crystal; system; functional; remark; E_th (thermochemical, 0 K) [eV]
gas-phase dissociative ionization e⁻ + AlCl2(OMe) → AlCl2⁺ + OCH3 + 2 e⁻; -; ωB97M-V//ωB97X-D3(BJ); not checked against measurements; 12.58
the gas-phase ion-pair formation e⁻ + CNMe → CH2NC⁺ + H⁻ + e⁻; parent molecule: methyl isocyanide; r2SCAN-D4//ωB97X-D3(BJ); not checked against measurements; 12.74
the gas-phase dissociative electron attachment e⁻ + SiH2(NHtBu) → SiH(NHtBu)⁻ + H; -; r2SCAN-D4//ωB97X-D3(BJ); not checked against measurements; 2.14
the gas-phase dissociative ionization e⁻ + SnMe(NH2)2 → Sn(NH2)2 + CH3⁺ + 2 e⁻; -; ωB97M-V//ωB97X-D3(BJ); not checked against measurements; 10.59
gas-phase dissociative ionization e⁻ + TiCl3(NEt2) → TiCl3⁺ + NEt2 + 2 e⁻; -; PBE0-D3(BJ)//ωB97X-D3(BJ); not checked against measurements; 11.98
the gas-phase dissociative ionization e⁻ + CCl2I → CCl2⁺ + I + 2 e⁻; -; CCSD(T)//ωB97X-D3(BJ); not checked against measurements; 10.77
gas-phase dissociative electron attachment e⁻ + IrCp(CO)(NCMe) → Ir(CO)(NCMe)⁻ + Cp; NCMe: acetonitrile; PBE0-D3(BJ)//ωB97X-D3(BJ); "not checked against measurements; a ground state's spin is unsure"; 2.57
reaction B(SH)3(g) + e⁻ → B(SH)2(g) + SH⁻(g); -; r2SCAN-D4//ωB97X-D3(BJ); not checked against measurements; 1.88
the gas-phase dissociative ionization e⁻ + TaMe2 → TaMe + CH3⁺ + 2 e⁻; -; PBE0-D3(BJ)//ωB97X-D3(BJ); not checked against measurements; 13.13
gas-phase dissociative electron attachment e⁻ + Zr(OiPr)2 → Zr(OiPr)⁻ + OiPr; -; r2SCAN-D4//ωB97X-D3(BJ); "not checked against measurements; a ground state's spin is unsure"; 4.44
gas-phase DI channel e⁻ + ZrOI2 → 2e⁻ + ZrOI⁺ + I; -; CCSD(T)//ωB97X-D3(BJ); "not checked against measurements; includes a large, rough spin-orbit shift"; 10.66
the gas-phase dissociative electron attachment e⁻ + SiMe3(OiPr) → SiMe3 + OiPr⁻; -; r2SCAN-D4//ωB97X-D3(BJ); not checked against measurements; 3.11